Simulation summary

F at the Al(111)/TiN(111) coincidence interface with Ti-terminated TiN, 0.90 nm² of interface per solute atom, surface cell ratio 13:12, relative rotation 16.1°, residual TiN strain -1.7% / -1.7% | RPBE (remark: not checked against measurements; an idealized interface, with no sites tried inside the TiN) | segregation energy from its most stable form, off the lattice sites beside an empty Al site, in bulk Al (negative if bound) (most stable site): -0.72 eV